{"compound": "Mg2SiGePSb3", "space_group": "P1, no. 1", "method": "HLE16", "remark": "doubtful", "mean electronic relative permittivity": 10.60, "long-wavelength refractive index (mean over directions)": 3.256}
{"compound": "In2BiCsBr6", "space_group": "R3, no. 146", "method": "WC", "computed band gap [eV]": 1.8}
{"compound": "CdI2-type SiS2", "space_group": "P-3m1", "system": "+0.75% uniaxial strain along [11-20]", "method": "PBEsol on HSE06 bands + spin-orbit coupling", "electron mobility at 300 K (mean over directions) [cm²/(V s)]": 138.8, "electron mobility at 300 K (along the stress) [cm²/(V s)]": 290.9, "electron mobility at 300 K (across the stress, on average) [cm²/(V s)]": 62.78, "hole mobility at 300 K (mean over directions) [cm²/(V s)]": 51.47, "hole mobility at 300 K (along the stress) [cm²/(V s)]": 55.55, "hole mobility at 300 K (across the stress, on average) [cm²/(V s)]": 49.43}
{"compound": "NbSbP2O10", "space_group": "P4mm", "system": "+1.6% biaxial strain in the (001) plane", "method": "HISS+SOC", "computed smallest direct gap [eV]": 4.001}
{"compound": "ZnSn2PbTe4", "space_group": "C2/m, no. 12", "method": "PET-MAD-S 1.6 (machine-learned potential)", "remark": "without LO-TO splitting", "highest zone-center phonon [cm⁻¹]": 122}
{"compound": "LaHI2", "space_group": "R3m", "method": "r²SCAN+D3(BJ)", "remark": "without LO-TO splitting", "highest zone-center phonon [cm⁻¹]": 872}
{"compound": "NbTiSi2As2", "space_group": "P4mm, no. 99", "method": "GGA-PBEsol", "density of states within about 0.2 eV of the Fermi level [states/eV per atom]": 0.308, "shear modulus (Hill average) [GPa]": 110.5, "Young's modulus (Hill average) [GPa]": 266.8, "elastic constant C11 [GPa]": 279.3, "elastic constant C12 [GPa]": 94.75, "elastic constant C13 [GPa]": 77.50}
{"compound": "ZnPt2Rh", "space_group": "I-4m2, no. 119", "method": "r²SCAN", "resistivity times mean free path, ρλ (in the basal plane) [10⁻¹⁶ Ω m²]": 7.885, "resistivity times mean free path, ρλ (along c) [10⁻¹⁶ Ω m²]": 15.20}
{"compound": "GaInV4", "space_group": "C2/m, no. 12", "method": "r²SCAN+SOC", "formation energy [eV per atom]": -0.1}
{"compound": "YMg2SbO6", "space_group": "R-3, no. 148", "system": "on the lattice of Mg2BiSbO6", "method": "r²SCAN", "static dielectric constant": 13}
{"compound": "Au2HfMg", "space_group": "Fm-3m, no. 225", "method": "GGA-PBEsol", "formation energy [eV per atom]": -0.6}
{"compound": "AlN (aluminum nitride)", "space_group": "P42/mnm, no. 136", "system": "+3% uniaxial strain along [110]", "method": "PBEsol on HSE06 bands + spin-orbit coupling", "electron mobility at 300 K (mean over directions) [cm²/(V s)]": 1077, "electron mobility at 300 K (along the stress) [cm²/(V s)]": 1097, "electron mobility at 300 K (across the stress, on average) [cm²/(V s)]": 1067, "hole mobility at 300 K (mean over directions) [cm²/(V s)]": 102.5, "hole mobility at 300 K (along the stress) [cm²/(V s)]": 82.26, "hole mobility at 300 K (across the stress, on average) [cm²/(V s)]": 112.6, "lab value": "unstrained AlN (P63mc): electron mobility = 426 cm²/(V s); unstrained AlN (wurtzite, P63mc): hole mobility = 14 cm²/(V s) (highest value)"}
{"compound": "wurtzite zinc sulfide", "space_group": "P63mc, no. 186", "system": "+3% shear strain between [0001] and [11-20]", "method": "DD-PBE0", "computed smallest direct gap [eV]": 3.438, "lab value": "unstrained ZnS (2H, P63mc): band gap = 3.91 eV (2 K, gap at Gamma)"}
{"compound": "ScPtRhIn", "space_group": "F-43m", "method": "MACE-MPA-0 (machine-learned potential)", "volume [Å³ per atom]": 17}
{"compound": "Sn2Cd2AsSb3", "space_group": "C2, no. 5", "system": "-1.5% uniaxial strain along [100]", "method": "SevenNet-l3i5 (machine-learned potential)", "lowest optical phonon at the zone centre (negative if imaginary) [cm⁻¹]": 27.74}
{"compound": "Bi2AgAu3", "space_group": "I4/mmm, no. 139", "method": "HSE", "formation energy [eV per atom]": 0.1}